Relaxed structures from a DFT study of CH2C adsorbed on Rh(100)

They can include metastable forms and reference structures, such as a clean host or a free molecule. Learned potentials proposed many of the starting structures, and made any amorphous part.

A slab (C2H2Rh80), relaxed in rev-vdW-DF2 with the first 48 atoms held:
84
Lattice="10.7803 0 0 0 10.7803 0 0 0 22.5" pbc="T T F"
Rh 0 0 6
Rh 2.695 0 6
Rh 5.39 0 6
Rh 8.085 0 6
Rh 0 2.695 6
Rh 2.695 2.695 6
Rh 5.39 2.695 6
Rh 8.085 2.695 6
Rh 0 5.39 6
Rh 2.695 5.39 6
Rh 5.39 5.39 6
Rh 8.085 5.39 6
Rh 0 8.085 6
Rh 2.695 8.085 6
Rh 5.39 8.085 6
Rh 8.085 8.085 6
Rh 1.347 1.347 7.906
Rh 4.043 1.347 7.906
Rh 6.738 1.347 7.906
Rh 9.433 1.347 7.906
Rh 1.347 4.043 7.906
Rh 4.043 4.043 7.906
Rh 6.738 4.043 7.906
Rh 9.433 4.043 7.906
Rh 1.347 6.738 7.906
Rh 4.043 6.738 7.906
Rh 6.738 6.738 7.906
Rh 9.433 6.738 7.906
Rh 1.347 9.433 7.906
Rh 4.043 9.433 7.906
Rh 6.738 9.433 7.906
Rh 9.433 9.433 7.906
Rh 0 0 9.811
Rh 2.695 0 9.811
Rh 5.39 0 9.811
Rh 8.085 0 9.811
Rh 0 2.695 9.811
Rh 2.695 2.695 9.811
Rh 5.39 2.695 9.811
Rh 8.085 2.695 9.811
Rh 0 5.39 9.811
Rh 2.695 5.39 9.811
Rh 5.39 5.39 9.811
Rh 8.085 5.39 9.811
Rh 0 8.085 9.811
Rh 2.695 8.085 9.811
Rh 5.39 8.085 9.811
Rh 8.085 8.085 9.811
Rh 4.04 1.345 11.733
Rh 6.733 1.347 11.734
Rh 1.348 1.352 11.73
Rh 9.426 1.357 11.716
Rh 1.349 4.042 11.743
Rh 4.042 4.038 11.734
Rh 6.739 4.044 11.728
Rh 9.437 4.05 11.737
Rh 1.353 6.73 11.73
Rh 4.052 6.73 11.716
Rh 6.745 6.741 11.737
Rh 9.444 6.749 11.75
Rh 1.345 9.43 11.699
Rh 4.046 9.433 11.73
Rh 6.736 9.434 11.743
Rh 9.425 9.438 11.73
Rh 8.09 0.011 13.548
Rh 2.705 5.395 13.548
Rh 5.384 0.004 13.556
Rh 2.699 2.689 13.556
Rh 5.389 2.694 13.555
Rh 8.087 2.693 13.553
Rh 10.774 2.688 13.551
Rh 0.004 5.387 13.561
Rh 5.388 5.392 13.553
Rh 8.084 5.389 13.557
Rh 2.693 8.1 13.589
Rh 5.382 8.079 13.551
Rh 8.082 8.089 13.56
Rh 0.015 10.779 13.589
Rh 2.68 10.766 13.637
Rh 10.759 8.064 13.672
C 1.354 9.438 14.543
C 0.699 8.789 15.622
H 1.206 7.99 16.178
H 10.677 9.295 16.172

A slab (C2H2Rh80), relaxed in rev-vdW-DF2 with the first 48 atoms held:
84
Lattice="10.7803 0 0 0 10.7803 0 0 0 22.5" pbc="T T F"
Rh 0 0 6
Rh 2.695 0 6
Rh 5.39 0 6
Rh 8.085 0 6
Rh 0 2.695 6
Rh 2.695 2.695 6
Rh 5.39 2.695 6
Rh 8.085 2.695 6
Rh 0 5.39 6
Rh 2.695 5.39 6
Rh 5.39 5.39 6
Rh 8.085 5.39 6
Rh 0 8.085 6
Rh 2.695 8.085 6
Rh 5.39 8.085 6
Rh 8.085 8.085 6
Rh 1.347 1.347 7.906
Rh 4.043 1.347 7.906
Rh 6.738 1.347 7.906
Rh 9.433 1.347 7.906
Rh 1.347 4.043 7.906
Rh 4.043 4.043 7.906
Rh 6.738 4.043 7.906
Rh 9.433 4.043 7.906
Rh 1.347 6.738 7.906
Rh 4.043 6.738 7.906
Rh 6.738 6.738 7.906
Rh 9.433 6.738 7.906
Rh 1.347 9.433 7.906
Rh 4.043 9.433 7.906
Rh 6.738 9.433 7.906
Rh 9.433 9.433 7.906
Rh 0 0 9.811
Rh 2.695 0 9.811
Rh 5.39 0 9.811
Rh 8.085 0 9.811
Rh 0 2.695 9.811
Rh 2.695 2.695 9.811
Rh 5.39 2.695 9.811
Rh 8.085 2.695 9.811
Rh 0 5.39 9.811
Rh 2.695 5.39 9.811
Rh 5.39 5.39 9.811
Rh 8.085 5.39 9.811
Rh 0 8.085 9.811
Rh 2.695 8.085 9.811
Rh 5.39 8.085 9.811
Rh 8.085 8.085 9.811
Rh 6.743 1.347 11.734
Rh 9.435 1.345 11.734
Rh 1.347 1.351 11.731
Rh 4.05 1.357 11.717
Rh 1.346 4.041 11.743
Rh 4.039 4.05 11.737
Rh 6.736 4.044 11.728
Rh 9.433 4.037 11.734
Rh 1.342 6.73 11.731
Rh 4.031 6.75 11.75
Rh 6.73 6.741 11.737
Rh 9.424 6.73 11.717
Rh 1.35 9.43 11.7
Rh 4.051 9.438 11.731
Rh 6.739 9.434 11.743
Rh 9.429 9.433 11.731
Rh 5.386 0.011 13.548
Rh 10.77 5.394 13.548
Rh 8.091 0.004 13.556
Rh 2.701 2.687 13.551
Rh 5.388 2.693 13.553
Rh 8.086 2.695 13.555
Rh 10.776 2.69 13.556
Rh 2.691 5.386 13.56
Rh 5.392 5.389 13.557
Rh 8.087 5.392 13.553
Rh 0.002 8.1 13.589
Rh 5.394 8.089 13.56
Rh 8.092 8.079 13.551
Rh 0.015 10.765 13.637
Rh 2.68 10.778 13.589
Rh 2.716 8.063 13.672
C 1.343 9.437 14.544
C 1.994 8.782 15.623
H 1.487 7.982 16.176
H 2.796 9.285 16.178
